Simulation summary

1. V3PdN (Pm-3m): DFT (r2SCAN) formation energy per atom -0.68 eV/atom
2. C5H5NTe3 (#2): rVV10 min. optical phonon freq. at Γ (imag. as negative) 18.17 cm-1
3. TiW2Ge2 (#127): PET-MAD-S 1.6 (machine-learned potential) volume per atom 15.6 A^3/atom
4. TiMn2Se6 (#164), under 3 GPa pressure: hybrid DFT (HSE06) net spin moment 0.68 μB per atom
5. Mg7Sn (#225), biaxially strained by +2% in the (001) plane: HSEsol calculated band gap Eg 0.00 eV
6. Bi2Pb2O7 (#227): MACE-MPA-0 (machine-learned potential) Hill shear modulus 55.86 GPa, Hill Young's modulus EH 146.2 GPa, elastic modulus C11 210.6 GPa, elastic modulus C12 85.46 GPa, elastic modulus C44 51.78 GPa, ν_VRH 0.308
7. Nb7Ru (Im-3m), +4.5% uniaxial strain along [001], other dimensions held: mBEEF average DOS within approximately ±0.2 eV of the Fermi level 1.090 states/eV per atom
8. Bi5SnS5 (C2/m): DFT (r2SCAN) volume per atom 28.2 A^3/atom